Calculated properties

clean (110) facet of W, reaction WF6 → WF5* + F* at a full inhibitor layer of acetylacetone (enol) (bound by Hacac → C5H7O2* + ½ H2; 2.7 per nm²), 1.48 nm² cell, gas at 10 Pa by transition-state theory on optB88-vdW//r2SCAN+rVV10 (remark: not checked against measurements; the adsorbed precursor is ionized, so this holds only at about one per cell; the inhibitors move aside, over an unknown barrier; the top may be a constrained point on the way into the layer; with estimated vibrations) => log10 k_fwd (k_fwd in s⁻¹, adsorbed reactant) at 400 °C -1.1
clean (111) facet of Cu, reaction Si(NCO)4 → Si(NCO)3* + NCO* at a full inhibitor layer of butanethiol (bound by BuSH → C4H9S* + ½ H2; 6.1 per nm²), less one molecule per cell,, 1.48 nm² cell, gas at 10 Pa by transition-state theory on rev-vdW-DF2//r2SCAN+rVV10 (remark: not checked against measurements; a higher saddle may lie on the way; from a constrained structure, not a true saddle; with estimated vibrations) => log10 k_fwd (k_fwd in s⁻¹, adsorbed reactant) at 250 °C -16.5
Si(110), with one H on each top Si atom, reaction GeCl4 → GeCl3* + Cl* (opening one of the surface's Si-Si bonds), 1.25 nm² cell, gas at 10 Pa by transition-state theory on HSE06-D3(BJ)//r2SCAN+rVV10 (remark: r2SCAN+rVV10 missed its lab check on sticking probabilities; a lower path may exist; a structure isn't fully relaxed; with estimated vibrations) => log10 k_fwd (k_fwd in s⁻¹, adsorbed reactant) at 250 °C -18.7
a-HfO2 with a surface OH coverage of 6.7 per nm², reaction O-H* + CoCp(CO)2 → O-Co(CO)2* + CpH (CoCp(CO)2 = dicarbonyl(cyclopentadienyl)cobalt), 1.19 nm² cell, gas at 10 Pa by transition-state theory on ωB97M-V//r2SCAN+rVV10 (remark: r2SCAN+rVV10 missed its lab check on sticking probabilities; one patch of a glass that a learned potential made; other bonds change too; the saddle may be that of another motion; with estimated vibrations) => log10 k_fwd (k_fwd in s⁻¹, adsorbed reactant) at 250 °C -7.0
bare TiN(100), reaction [C7H8N]* + MoCl5 → Cl* + [C7H8N]MoCl4 at a full inhibitor layer of p-toluidine (bound by toluidine → C7H8N* + ½ H2; 5.6 per nm²), 1.78 nm² cell, gas at 10 Pa by transition-state theory on rev-vdW-DF2//r2SCAN+rVV10 (remark: not checked against measurements; from a constrained structure, not a true saddle; the adsorbed precursor is ionized, so this holds only at about one per cell; with estimated vibrations) => log10 k_fwd (k_fwd in s⁻¹, adsorbed reactant) at 400 °C -49.0
a-SiO2 with a surface OH coverage of 4.1 per nm², reaction CoCp(CO)2 → Co(C5H5)(CO)* + CO (CoCp(CO)2 = dicarbonyl(cyclopentadienyl)cobalt) at a full inhibitor layer of bis(dimethylamino)dimethylsilane (bound by SiMe2(NMe2)2 + H* → SiC4H12N* + C2H7N; 2.1 per nm²), 1.45 nm² cell, gas at 10 Pa by transition-state theory on rev-vdW-DF2//r2SCAN+rVV10 (remark: not checked against measurements; its electronic state is in doubt; one patch of a glass that a learned potential made; the slab has a lower form; with estimated vibrations) => log10 k_fwd (k_fwd in s⁻¹, adsorbed reactant) at 250 °C -9.6
monoclinic ZrO2(-111) terminated by 4.5 bridging OH per nm² and carrying the product of the step O-H* + MoOF4 → O-MoOF3* + HF, reaction MoOF3* + H2 → MoHF3(OH)*, 1.33 nm² cell, gas at 10 Pa by transition-state theory on HSE06-D3(BJ)//r2SCAN+rVV10 (remark: not checked against measurements; includes a rearrangement of the surface; with estimated vibrations) => log10 k_fwd (k_fwd in s⁻¹, adsorbed reactant) at 250 °C -1.9
clean (0001) facet of Ru, reaction Ru(tmm)(CO)3 → C7H5O3Ru* + H* (by C-H scission; Ru(tmm)(CO)3 = tricarbonyl(trimethylenemethane)ruthenium) at a full inhibitor layer of diethyl disulfide (bound by Et2S2 → 2 C2H5S*; 2.5 per nm²), 1.57 nm² cell, gas at 10 Pa by transition-state theory on rev-vdW-DF2//r2SCAN+rVV10 (remark: not checked against measurements; an unconfirmed saddle; the inhibitors move aside, over an unknown barrier; with estimated vibrations) => log10 k_fwd (k_fwd in s⁻¹, adsorbed reactant) at 250 °C 2.9